First-principles data

Al<sub>2</sub>PCl [R-3m], on the lattice of In2PCl / GGA-PBEsol (remark: doubtful) / mean carrier speed at the Fermi energy 5.158 10⁵ m/s
delta2-MoN / r²SCAN (remark: doubtful) / mean carrier speed at the Fermi energy 3.728 10⁵ m/s
BePbSTe [R3m], +2.4% uniaxial strain along [11-20] / rev-vdW-DF2 / mean carrier speed at the Fermi energy 10.53 10⁵ m/s / strain energy E<sub>s</sub> 0.440 meV per atom / uniaxial stress (tension positive) 0.273 GPa
TiCoCuNi [P4mm], on the lattice of TiCoCuAl / r2SCAN+rVV10 (remark: doubtful) / mean carrier speed at the Fermi energy 3.395 10⁵ m/s
α-Ta<sub>2</sub>C [P-3m1] / MS2 (remark: doubtful) / mean carrier speed at the Fermi energy 4.255 10⁵ m/s
In<sub>2</sub>NSb [P3m1], on the lattice of In2NAs / GGA-PBE (remark: doubtful) / mean carrier speed at the Fermi energy 4.281 10⁵ m/s
AgAl [R-3m], started as R-3m / r²SCAN (remark: doubtful) / mean carrier speed at the Fermi energy 9.087 10⁵ m/s
Cr<sub>3</sub>Ge [Pm-3m], -2.25% biaxial strain in the (111) plane / GGA-PBE / mean carrier speed at the Fermi energy 2.347 10⁵ m/s / strain energy E<sub>s</sub> 11.67 meV per atom / average in-plane stress (tensile positive) -6.973 GPa
GaAlNAs [R3m], on the lattice of GaAlNP / GGA-PBE (remark: doubtful) / mean carrier speed at the Fermi energy 5.998 10⁵ m/s
MnZnSe<sub>2</sub> [P-6m2] / GGA-PBEsol / mean carrier speed at the Fermi energy 2.827 10⁵ m/s / largest atomic spin magnetic moment 4.279 μ_B
Mg<sub>2</sub>TlIn [F-43m] / rSCAN (remark: doubtful) / mean carrier speed at the Fermi energy 10.03 10⁵ m/s
ordered In<sub>0.5</sub>Ga<sub>0.5</sub>Te [P4/mmm] / SCAN (remark: doubtful) / mean carrier speed at the Fermi energy 8.245 10⁵ m/s